RPBE//r2SCAN+rVV10 predicts that the reaction Al* + 3 F* + H(Me2amd)(g) → Al vacancy + AlF2(Me2amd)(g) + HF(g) (Me2amd = N,N'-dimethylacetamidinate) at a top Al atom (originally bonded to 6 F) on α-AlF3(01-12) at its sixfold site (1.92 nm² cell) (remark: r2SCAN+rVV10 missed its lab check on which materials etch) has a net reaction energy per atom removed of 3.07 eV.
ωB97M-V/SMD//B3LYP-D4 gives the aqueous oxidation of the Si-As bond of SiH2(OH)-AsH2 (a cluster model of arsenic-doped silicon) by H2O2 with HF (extra explicit H2O: 3, etchant: 1 M and preassociated, oxidation: multistep) (remark: this method missed its lab check; the change with temperature is unreliable) an overall free-energy barrier ΔG‡ (80 °C, largest climb from the reactants or any earlier minimum) of 95.2 kJ mol⁻¹ and a lg(k/s⁻¹) per bond from Eyring theory at 80 °C and c(preassociated etchant) = 1 mol/L of -1.2.
HSE06 predicts that the Os_Zr defect in m-zirconia (charge +1, spin 3/2, about C1 symmetry, nucleus: O with 1 Os at 1.94 Å and 2 Zr at 2.23 to 2.25 Å, 1.94 Å from the atom with the most spin) has an integrated p spin density inside the atomic PAW sphere of 0.124 electrons.
r2SCAN on HSE06 geometries predicts that the N_O–B_Si center in disilicon dinitride oxide (Si₂N₂O) [Cmc2₁, no. 36] (charge -1, spin 1/2, about C1 symmetry, nucleus: N with 1 B at 1.51 Å and 1 Si at 1.69 Å, part of the defect and with the most spin) (remark: in a test radical the isotropic part was over 25% off the all-electron value) has a ¹⁴N isotropic hyperfine coupling constant of 52.1 MHz and a nitrogen-14 anisotropic hyperfine parameter (A∥ − a)/2 of 38.3 MHz.
r2SCAN+rVV10 on r2SCAN geometries predicts that Na_i in amorphous GeS₂ (Fermi energy at midgap) (remark: not checked against measurements; a learned potential made the glass; the cell was lower at charge 0, which isn't counted; the guest binds to a flaw of the glass in some cells) has a ground-state charge state of 1 e.
ωB97X-D3(BJ) gives the transition state of the gas-phase ligand exchange PtCl2(CO)2 + GeH4 → PtHCl(CO)2 + GeH3Cl (singlet path, step 2 of 2) a d(Pt–Cl) for the bond broken by the reaction of 2.59 Å, a Mayer bond index of the Pt-Cl bond that the reaction cleaves of 0.29, a d(Ge–H) for the bond broken by the reaction of 2.84 Å, a Mayer bond index of the Ge-H bond that the reaction cleaves of 0.08, a r_Pt–H (bond formed during the reaction) of 1.56 Å and a Mayer bond order of the Pt–H bond formed in the reaction of 0.80.
ωB97X-D3(BJ) predicts that the gas-phase RuCl₄ + AlI₃ ligand-exchange product complex before dissociation into RuCl₃I and AlClI₂ (total electron spin 0) (remark: spin-contaminated) has an internuclear distance R(Cl–Al) of the additional bond between the two reactant fragments of 2.25 Å, an order of the additional chlorine-aluminum bond between the two reacting species from Mayer analysis of 0.67, a net charge of the first reactant fragment from Hirshfeld population analysis of -0.06 e and a magnitude of the fragment spin population of reactant 1 of 0.35.
LC-ωPBE-D3(BJ)/SMD//B3LYP-D4 predicts that the aqueous cleavage of the B-O bond of BF₂-OSi(OH)₃ (a cluster model of borosilicate glass) by HF with H₃PO₄ (3 extra explicit H2O, [preassociated etchant] = 1 M, associative mechanism) (remark: this method missed its lab check; rough, as its top isn't a saddle) has an overall free-energy barrier ΔG‡ (25 °C, largest climb from the reactants or any earlier minimum) of 87.9 kJ mol⁻¹ and a lg(k/s⁻¹) per bond from Eyring theory at 25 °C and c(preassociated etchant) = 1 mol/L of -2.6.
RPBE//r2SCAN+rVV10 predicts that the reaction Sn* + 4 F* + 3 SiBr4(g) → Sn vacancy + SnFBr3(g) + 3 SiFBr3(g) at a top Sn atom (originally bonded to 6 F) on SnF4(001) (1.65 nm² cell) (remark: r2SCAN+rVV10 missed its lab check on which materials etch) has a net reaction energy per atom removed of -1.51 eV.
HSE06 gives the V_N–Mg_B center in c-boron nitride (charge -1, spin 1/2, about Cs symmetry, nucleus: N with 4 B at 1.55 to 1.57 Å, 3.85 Å from the atom with the most spin, mean of 2 alike) an integrated p spin density inside the atomic PAW sphere of 0.004 electrons.
rev-vdW-DF2 predicts that the reaction NH3* + Cl* → NH2* + HCl* on Si-terminated Mo5Si3(110) (remark: this method missed its lab check) has a transition-state energy relative to the separately adsorbed reactants of 1.56 eV.
rev-vdW-DF2 gives tin disulfide (SnS₂) [P3̄m1, no. 164] (1T polytype, shearing of (0001) planes in the [1̄100] direction, other stresses allowed to relax) (remark: the same calculation in r2SCAN+rVV10 missed its lab check; the indices depend on the axes' setting, which may be turned 180° about c from the usual one) an ideal shear strength (first maximum of the true stress) of 1.00 GPa.
rev-vdW-DF2 on r2SCAN+rVV10 geometries predicts that the reaction Si-O + HF → Si-F + H-O of one molecule with one Si-O bond in non-crystalline La₂Si₂O₇ (one bond selected for low product energy, r = 1.64 Å, CN(attacked Si) = 4 O, CN(leaving O) = 1 Si + 2 La, angles to the bond at the leaving atom 96° and 108°) (remark: the same calculation in r2SCAN+rVV10 missed its lab check on reaction energies; a learned potential made the glass; other bonds change too; the search is unsure in glasses with a metal) has an E(product) − E(empty glass) − E(free molecule) of -1.18 eV.
harmonic transition-state theory on rev-vdW-DF2 predicts that the reaction Ir(acac)(CO)2* → Ir(acac)(CO)* + CO* on Ir(211) precovered with 1.6 acac per nm² (1.82 nm² cell, acac: acetylacetonate) (remark: this method missed its lab check on clean surfaces' barriers; the layer has a lower arrangement that the search missed; the layer rearranges into a higher form than its reference, and a lower one may exist; the search may have missed a lower arrangement of the layer; may be too fast, as any rise to the separated fragments isn't counted) has a decadic logarithm of the reactive sticking coefficient at 300 °C in the absence of blocking by the layer of 0.0.
r2SCAN+rVV10 predicts that NH₂ on clean InAs(110) (molecular adsorption, coverage 0.64 nm⁻²) has a surface deformation energy of 1.78 eV, an adsorbate contribution to the deformation energy of 0.01 eV, an interaction energy between the deformed adsorbate and the deformed surface of -3.30 eV, a nonlocal dispersion component of E_ads of -0.12 eV, a ΔZPVE upon adsorption of 0.18 eV and a highest harmonic ν̃ of the adsorbate of 3494 1/cm.
optB88-vdW//rev-vdW-DF2 predicts that adsorbed HCOOH → adsorbed CHOH + adsorbed O on Ru(0001) bearing 1.3 adsorbed chd per nm² (1.59 nm² cell, chd: 1,3-cyclohexadiene) (remark: the same calculation in rev-vdW-DF2 missed its lab check on clean surfaces' barriers; the search may have missed a lower arrangement of the layer; the clean surface's cell may differ in width) has a transition-state energy relative to that on the clean surface, both referenced to the gas phase of 0.06 eV.
r2SCAN+rVV10 predicts that the reaction O-H* + MgCp2 → O-Mg(C5H5)* + CpH (first ligand exchange) on hydroxylated α-Al₂O₃(0001) surface bearing 5.1 terminal OH and 5.1 bridging OH per nm² (1.37 nm² surface cell) (remark: other bonds change too) has a length of the newly formed Mg–O bond in the product of 2.15 Å.
PBEsol + non-self-consistent spin-orbit coupling on rescaled r2SCAN geometries gives an isolated [0001] wire in vacuum, 0.44 nm in diameter, of Pt₂Al₃ [P3̄m1, no. 164] (5-atom Al₃Pt₂ repeat unit, axial transport at 300 K) (remark: not checked against measurements) a ballistic conductance for a Fermi level shift of -0.2 eV of 1.69 G₀, a ballistic conductance for a Fermi level shift of -0.1 eV of 1.04 G₀, a ballistic conductance for a Fermi level shift of +0.1 eV of 1.01 G₀ and a ballistic conductance for a Fermi level shift of +0.2 eV of 1.21 G₀.
ωB97X-D3(BJ) predicts that the product complex of the gas-phase abstraction Cu(dmap)2 + OH → Cu(CH3N(CH3)CHCH(CH3)O)(dmap) + H2O (singlet; dmap: 1-dimethylamino-2-propoxide) has an entropy minus the summed entropies of the isolated reactants, all at 1 bar and 298 K of -112.2 J/(mol K) and a net charge of the first reactant fragment from Hirshfeld population analysis of 0.21 e.
r2SCAN + Landauer transport predicts that Mn at the Σ9 (221)[11̄0] symmetric tilt boundary in face-centred cubic Rh (substitutional at Rh site, 2.31 solute atoms/nm²) (remark: this method missed its lab check on pure metals' clean boundaries; what a magnetic solute adds depends strongly on the functional; may not be converged) has a solute contribution to the specific grain boundary resistance of 0.093 fΩ m², a resistance–area product (RA) of 0.497 fΩ m², a R̄ of 52.9 % and a G/A (Landauer) of 1.064 ×10¹⁵ S/m².
PBEsol on HSE06 geometries predicts that Ga on Si's site next to interstitial C in 4H-SiC [P63mc] (4H polytype, charge 0, spin 1/2, on the quasi-cubic site of Si, about Cs symmetry, nucleus: C with 4 Si at 1.88 to 1.91 Å, 2.72 Å from the atom with the most spin, mean of 2 alike) has a ¹³C Fermi contact term a of 49.1 MHz, a b(¹³C) (where A∥ = a + 2b) of 4.33 MHz and a ∫(ρ↑ − ρ↓) dV over the atom's Voronoi cell of 0.047 electrons.
PBEsol on rescaled r2SCAN geometries predicts that an isolated [001] wire in vacuum, 0.95 nm in diameter, of titanium disilicide (TiSi₂) [Cmcm, no. 63] (18-atom Ti₆Si₁₂ repeat unit, axial transport at 300 K) (remark: not checked against measurements; its moments gain little, and may vanish with more k-points) has a ballistic conductance for a Fermi level shift of -0.2 eV of 5.92 G₀, a ballistic conductance for a Fermi level shift of -0.1 eV of 5.50 G₀, a ballistic conductance for a Fermi level shift of +0.1 eV of 2.41 G₀ and a ballistic conductance for a Fermi level shift of +0.2 eV of 4.34 G₀.
PBE0-D3(BJ)/SMD//B3LYP-D4 gives the reaction of HF₂⁻ with SiF₃-C₂H₅ in water that breaks the Si-C bond (cluster model of an as-made or post-plasma low-k film) (3 added explicit waters, c(etchant) = 1 mol/L, along the associative path) (remark: this method missed its lab check; the change with temperature is unreliable) a log10 of the pseudo-first-order Eyring rate constant per bond in s⁻¹ at 80 °C and 1 mol/L etchant of -6.7.
r²SCAN gives F-43m CdTe containing 2.3×10²⁰ cm⁻³ of As_Te defects (1.56% of Te sites) (periodic impurity array (q = 0), undoped r2SCAN+rVV10 latt. params., w/o SOC) (remark: not checked against measurements) a VBM energy of the doped crystal relative to the pristine VBM, after alignment at the host cores of 0.053 eV, a Bloch spectral weight of the VB edge of 91 %, an As-projected weight of the valence-band edge of 4.5 %, a doping-induced conduction band edge shift (aligned at the host cores) of 0.010 eV, a CBM spectral weight of 100 % and a fraction of the conduction band edge state on arsenic of 0.7 %.